Calculated properties

When complex of one oxygen vacancy and 2 chlorine atoms near the a-HfO2/a-In2O3 interface (0.6 Å into the amorphous In2O3 from interface 1) is calculated with DFT-HSE06 (remark: one site in one model; a metastable level; the glass itself may hold the carrier; includes a wider rearrangement of the stack; this method missed its lab check), the thermodynamic transition level ε(+2/+1) relative to the valence band maximum of amorphous In2O3 is 1.35 eV.